First-principles data

* S substituting for Al at the Σ5 (210)[001] symmetric tilt grain boundary in CsCl-type RuAl, 0.84 solute atoms per nm²: r2SCAN min. S-Ru interatomic distance, d_min 2.29 Å, min. S-Al interatomic distance, d_min 2.70 Å, change in grain boundary normal expansion with respect to the clean boundary -0.01 Å